{"compound": "low-density a-InGaZnO4 (ρ = 5.24 g/cm³)", "system": "O atom (bonded to 2 Ga; 2.74 Å from the defect) at an O vacancy (charge +2; the missing O was bonded to 1 In, 1 Ga and 1 Zn; nearest metals In at 2.2 Å, Zn at 2.7 Å, Ga at 2.8 Å, Zn at 3.0 Å and Zn at 3.2 Å)", "method": "LAK on r²SCAN geometries", "remark": "such values missed their lab check; a learned potential made the glass", "quadrupole coupling C_Q of ¹⁷O [MHz]": 4.01}